Simulation summary

When trigonal zinc tin selenide Zn$_3$SnSe$_5$ (P3m1, no. 156) is calculated with r2SCAN+rVV10, the formation energy is -0.68 eV per atom.

When TaSn (Pnma) is calculated with r²SCAN, the formation energy is 0.19 eV per atom.